DFT results

Compound; Space group; System; Method; Remark; Result
Al; Fm-3m; foreign Si atom on the (111) crystal face, unreconstructed, with the B step (close-packed, with a triangular microfacet), on the vicinal (332) surface with terraces 13.1 Å wide, one Si per 8.5 Å of step, relative to Si in place of a top-layer Al atom in the terrace's middle; DFT-PBEsol; "not checked against measurements; sensitive to the k-mesh"; "site energy (in place of a step-edge Al atom) -0.07 eV; site energy (in place of a top-layer Al atom at the step's foot) 0.09 eV; site energy (attached to the step as an adatom, with the extra Al atom at the bulk's energy) -0.25 eV; site energy (as an adatom on the terrace, with the extra Al atom at the bulk's energy) 0.47 eV"
CdSe; P63mc; Sc replacing Cd at the I2 fault, (0001) plane,, charge +1, relative to its site in the bulk on the polar fault's lower-energy side; HSE06 on r²SCAN geometries (VASP); "not checked against measurements; uncertain by about 0.01 eV from the potential step across the fault"; "site energy (0.4 Å from the fault's middle towards the cation face, in cubic stacking) 0.054 eV; site energy (3.1 Å from the fault's middle towards the anion face, in cubic stacking) 0.016 eV"
Ag; Fm-3m; interstitial N atom at a coherent twin interface on the (111) plane, relative to its lowest site in the bulk; PBEsol on rescaled r²SCAN geometries (VASP); not checked against measurements; site energy (1.1 Å from the fault's middle, beside 6 Ag) -0.118 eV
InP; F-43m; Mn on In's site at the coherent twin boundary on (111), a rotation twin, charge -1, relative to its site in the bulk on the polar fault's lower-energy side; PBEsol on rescaled r²SCAN geometries (VASP); "not checked against measurements; a relaxation didn't converge; uncertain by about 0.005 eV from the potential step across the fault"; "site energy (1.3 Å from the fault's middle towards the anion face, in hexagonal stacking) 0.007 eV; site energy (2.1 Å from the fault's middle towards the cation face, in cubic stacking) 0.024 eV; site energy (4.7 Å from the fault's middle towards the anion face, in cubic stacking) -0.001 eV"
C; Fd-3m; Sb on C's site at the intrinsic stacking fault on (111), charge 0, with its carrier, as in a heavily doped crystal, relative to its site in the bulk; HSE06 on r²SCAN geometries (VASP); "not checked against measurements; the cell has little or no gap"; "site energy (0.3 Å from the fault's middle, in hexagonal stacking) -0.567 eV; site energy (1.8 Å from the fault's middle, in hexagonal stacking) -0.191 eV"
Ir; Fm-3m; foreign Si atom on the (111) crystal face, unreconstructed, with the B step (close-packed, with a triangular microfacet), on the vicinal (332) surface with terraces 12.5 Å wide, one Si per 8.1 Å of step, relative to Si in place of a top-layer Ir atom in the terrace's middle; r²SCAN+rVV10 on rescaled PBEsol geometries; "not checked against measurements; the guest largely left this site as it relaxed"; site energy (in place of a top-layer Ir atom at the step's foot) 0.01 eV
Al3Sc; Pm-3m; Cu substituting for Al at the (111) coherent twin boundary, a mirror twin, relative to its site in the bulk; r²SCAN (VASP); not checked against measurements; "site energy (0.0 Å from the fault's middle, beside 8 Al and 4 Sc) -0.117 eV; site energy (2.3 Å from the fault's middle, beside 8 Al and 4 Sc) 0.034 eV; site energy (4.7 Å from the fault's middle, beside 8 Al and 4 Sc) 0.007 eV"
Mo; Im-3m; solute Au on the (110) surface, unreconstructed, with the step along [1-11], on the vicinal (5 4 -1) surface with terraces 11.5 Å wide, one Au per 8.1 Å of step, relative to Au in place of a top-layer Mo atom in the terrace's middle; r²SCAN+rVV10 on rescaled PBEsol geometries; not checked against measurements; "site energy (in place of a step-edge Mo atom) -0.31 eV; site energy (in place of a top-layer Mo atom at the step's foot) 0.76 eV; site energy (attached to the step as an adatom, with the extra Mo atom at the bulk's energy) -0.26 eV; site energy (as an adatom on the terrace, with the extra Mo atom at the bulk's energy) 0.15 eV"
Ge; Fd-3m; N substituting for Ge at the (111) coherent twin boundary, charge 0, with its carrier, as in a heavily doped crystal, relative to its site in the bulk; HSE06 on r²SCAN geometries (VASP); "not checked against measurements; the cell has little or no gap"; "site energy (1.2 Å from the fault's middle, in hexagonal stacking) -0.019 eV; site energy (2.1 Å from the fault's middle, in cubic stacking) -0.055 eV"